First-principles data

We ran r2SCAN on Bi on a lattice site in sulfur (S) in P3_221 (on 1 of 27 sublattice sites) and found that its net magnetic moment of the simulation cell (spin only) is 1 μ_B and its largest atomic spin magnetic moment is 0.394 μ_B.